{"compound": "amorphous HfO2 surface with an OH density of 6.7 nm⁻²", "system": "reaction O-[C4H12NSi]* + HfCp2Cl2 → O-Hf(C5H5)2Cl* + [C4H12NSi]Cl (HfCp2Cl2 = dichlorobis(cyclopentadienyl)hafnium) at a full inhibitor layer of bis(dimethylamino)dimethylsilane (bound by SiMe2(NMe2)2 + H* → SiC4H12N* + C2H7N; 1.7 per nm²), less one molecule per cell,, 10 Pa gas pressure, 1.19 nm² cell", "method": "transition-state theory on rev-vdW-DF2//r2SCAN+rVV10", "remark": "not checked against measurements; an unconfirmed saddle; one patch of a glass that a learned potential made; with estimated vibrations", "log10 of the net rate per site in s⁻¹ at 150 °C, for this reaction in the absence of competing ones": -17.5, "log10 of the net rate per site in s⁻¹ at 250 °C, for this reaction in the absence of competing ones": -14.2, "log10 of the net rate per site in s⁻¹ at 350 °C, for this reaction in the absence of competing ones": -11.9}
{"compound": "methylated amorphous SiO2 with 2.8 × 10¹⁴ Si-CH3/cm² and 1.4 × 10¹⁴ OH/cm² (SiOCH model)", "system": "reaction O-H* + SiPh(OMe)3 → O-SiPh(OMe)2* + MeOH (SiPh(OMe)3 = trimethoxy(phenyl)silane), 10 Pa gas pressure, 1.45 nm² cell", "method": "transition-state theory on optB88-vdW//r2SCAN+rVV10", "remark": "r2SCAN+rVV10 missed its lab check on sticking probabilities; one patch of a glass that a learned potential made; the slab may have a lower form", "log10 of the net rate per site in s⁻¹ at 150 °C, for this reaction in the absence of competing ones": -4.5, "log10 of the net rate per site in s⁻¹ at 250 °C, for this reaction in the absence of competing ones": -4.1, "log10 of the net rate per site in s⁻¹ at 350 °C, for this reaction in the absence of competing ones": -4.1, "log10 of the net rate per site in s⁻¹ at 450 °C, for this reaction in the absence of competing ones": -4.1}
{"compound": "a-Si3N4 slab terminated by NH2 (4.3 nm⁻²) and NH (4.3 nm⁻²)", "system": "reaction C4H7O2* + H* → C3H8 + CO2* at a full inhibitor layer of butanoic acid (bound by nPrCOOH + NH2* → C4H7O2* + NH3; 4.3 per nm²), A = 1.16 nm² per cell", "method": "transition-state theory on HSE06-D3(BJ)//r2SCAN+rVV10", "remark": "r2SCAN+rVV10 missed its lab check on layers' densities and losses; its edge-sharing tetrahedra may be unusually reactive; one patch of a glass that a learned potential made; the loss may only thin the layer; the slab has a lower form", "log10 of the net rate per site in s⁻¹ at 150 °C, for this reaction in the absence of competing ones": -30.1, "log10 of the net rate per site in s⁻¹ at 250 °C, for this reaction in the absence of competing ones": -21.8, "log10 of the net rate per site in s⁻¹ at 350 °C, for this reaction in the absence of competing ones": -16.2, "log10 of the net rate per site in s⁻¹ at 450 °C, for this reaction in the absence of competing ones": -12.1}
{"compound": "bare Ru(0001) slab", "system": "reaction HfCp(NMe2)3 → Hf(C5H5)(NMe2)2* + NMe2* (HfCp(NMe2)3 = (cyclopentadienyl)tris(dimethylamido)hafnium) at a full inhibitor layer of diethyl sulfide (bound by Et2S → C2H5S* + C2H5*; 2.5 per nm²), 10 Pa gas pressure, 1.57 nm² cell", "method": "transition-state theory on optB88-vdW//r2SCAN+rVV10", "remark": "not checked against measurements; from a constrained structure, not a true saddle; the inhibitors move aside, over an unknown barrier; the product can fall back, so it assumes a further step that takes 1 s; with estimated vibrations", "log10 of the net rate per site in s⁻¹ at 150 °C, for this reaction in the absence of competing ones": -32.8, "log10 of the net rate per site in s⁻¹ at 250 °C, for this reaction in the absence of competing ones": -30.5, "log10 of the net rate per site in s⁻¹ at 350 °C, for this reaction in the absence of competing ones": -28.8}
{"compound": "bare TiN(100)", "system": "reaction [C4H9S]* + MoOF4 → F* + [C4H9S]MoOF3* at a full inhibitor layer of butanethiol (bound by BuSH → C4H9S* + ½ H2; 5.6 per nm²), less one molecule per cell,, 1.78 nm² cell, gas at 10 Pa", "method": "transition-state theory on rev-vdW-DF2//r2SCAN+rVV10", "remark": "not checked against measurements; from a constrained structure, not a true saddle; in the adsorbed product the ligand only bridges to the surface; the adsorbed precursor is ionized, so this holds only at about one per cell; the product can fall back, so it assumes a further step that takes 1 s; the rate leaves out the wait in a deeper state, so may be far too fast; the reference layer relaxed to a lower form; the top may be a constrained point on the way into the layer; with estimated vibrations", "log10 of the net rate per site in s⁻¹ at 250 °C, for this reaction in the absence of competing ones": -2.5, "log10 of the net rate per site in s⁻¹ at 400 °C, for this reaction in the absence of competing ones": -5.1, "log10 of the net rate per site in s⁻¹ at 550 °C, for this reaction in the absence of competing ones": -6.7}
{"compound": "bare W(110) slab", "system": "reaction MoOF4 → MoF4* + O* at a full inhibitor layer of butanethiol (bound by BuSH → C4H9* + S* + ½ H2; 2.7 per nm²), less one molecule per cell,, 10 Pa gas pressure, 1.48 nm² cell", "method": "transition-state theory on optB88-vdW//r2SCAN+rVV10", "remark": "not checked against measurements; the product can fall back, so it assumes a further step that takes 1 s; with estimated vibrations", "log10 of the net rate per site in s⁻¹ at 250 °C, for this reaction in the absence of competing ones": 1.9, "log10 of the net rate per site in s⁻¹ at 400 °C, for this reaction in the absence of competing ones": 1.7, "log10 of the net rate per site in s⁻¹ at 550 °C, for this reaction in the absence of competing ones": 1.5}
{"compound": "bare Mo(110)", "system": "reaction Mo(cht)(CO)3 → Mo(cht)(CO)2* + CO* (Mo(cht)(CO)3 = tricarbonyl(cycloheptatriene)molybdenum) at a full inhibitor layer of pyridine (bound by pyridine → C5H4N* + ½ H2; 4.6 per nm²), 1.54 nm² cell, gas at 10 Pa", "method": "transition-state theory on optB88-vdW//r2SCAN+rVV10", "remark": "not checked against measurements; a spectator ligand has slipped on or left its metal; from a constrained structure, not a true saddle; the inhibitors move aside, over an unknown barrier; the top may be a constrained point on the way into the layer; with estimated vibrations", "log10 of the net rate per site in s⁻¹ at 150 °C, for this reaction in the absence of competing ones": -35.5, "log10 of the net rate per site in s⁻¹ at 250 °C, for this reaction in the absence of competing ones": -29.4, "log10 of the net rate per site in s⁻¹ at 350 °C, for this reaction in the absence of competing ones": -25.2}
{"compound": "amorphous Al2O3 with 7.2 OH per nm²", "system": "reaction AlMe3 → AlMe2* + Me* (AlMe3 = trimethylaluminium) at a full inhibitor layer of (dimethylamino)trimethylsilane (bound by SiMe3(NMe2) + H* → SiC3H9* + C2H7N; 2.7 per nm²), less one molecule per cell,, 1.11 nm² cell, gas at 10 Pa", "method": "transition-state theory on optB88-vdW//r2SCAN+rVV10", "remark": "not checked against measurements; from a constrained structure, not a true saddle; one patch of a glass that a learned potential made; the product can fall back, so it assumes a further step that takes 1 s; the slab has a lower form; with estimated vibrations", "log10 of the net rate per site in s⁻¹ at 150 °C, for this reaction in the absence of competing ones": -22.7, "log10 of the net rate per site in s⁻¹ at 250 °C, for this reaction in the absence of competing ones": -18.6, "log10 of the net rate per site in s⁻¹ at 350 °C, for this reaction in the absence of competing ones": -16.0}
{"compound": "AlN(0001) with 75% of the surface Al atoms bearing NH2 and 25% bearing NH3", "system": "reaction NH2* + butanal → N=C4H8* + H2O, 10 Pa gas pressure, 1.00 nm² cell", "method": "transition-state theory on ωB97M-V//r2SCAN+rVV10", "remark": "r2SCAN+rVV10 missed its lab check on sticking probabilities; a higher saddle may lie on the way; a lower path may exist; a lower, reacted state exists; other bonds change too; the polar slab has an unscreened field; with estimated vibrations", "log10 of the net rate per site in s⁻¹ at 150 °C, for this reaction in the absence of competing ones": -22.0, "log10 of the net rate per site in s⁻¹ at 250 °C, for this reaction in the absence of competing ones": -18.1, "log10 of the net rate per site in s⁻¹ at 350 °C, for this reaction in the absence of competing ones": -15.4, "log10 of the net rate per site in s⁻¹ at 450 °C, for this reaction in the absence of competing ones": -13.5}